DFT results

Formula & Symmetry & Method & Single-crystal elastic constant C44 [GPa] & Polycrystalline Poisson's ratio ν (Hill average) & Longitudinal wave velocity of the polycrystalline aggregate [km s⁻¹] & S-wave velocity of the polycrystalline material [km s⁻¹] & Elastic Debye temperature θ$_{D}$ [K] \\
\hline
ScHfP & P4/nmm & PET-OMAD-S (machine-learned potential) & 68.05 & 0.284 & 4.993 & 2.742 & 346.1 \\
Pt$_{6}$NiBi & P4/mmm & PET-OMat-S (machine-learned potential) & 31.82 & 0.414 & 3.532 & 1.353 & 180.2 \\
Cu2HgSiSe4 & I-42m & PBEsol & 34.47 & 0.339 & 4.034 & 1.991 & 237.3 \\
SrRhO$_{6}$Br & P312 & SevenNet-0+D3(BJ) (machine-learned potential) & 34.97 & 0.320 & 5.061 & 2.606 & 360.0 \\
Sc3Cu2Ag3 & P-62m & SevenNet-l3i5 (machine-learned potential) & 26.64 & 0.356 & 4.180 & 1.976 & 249.7 \\
Mn$_{2}$CrSiS$_{6}$ & R3 & SevenNet-0 (machine-learned potential) & 46.35 & 0.315 & 5.100 & 2.652 & 358.6 \\
Hg$_{2}$Cd$_{3}$S$_{4}$Se & I$\bar{4}$m2 & MACE-MPA-0 (machine-learned potential) & 22.20 & 0.362 & 3.409 & 1.587 & 176.5 \\
CaIrGa$_{6}$ & P4/mmm & MACE-MPA-0 (machine-learned potential) & 31.64 & 0.319 & 3.870 & 1.995 & 247.1 \\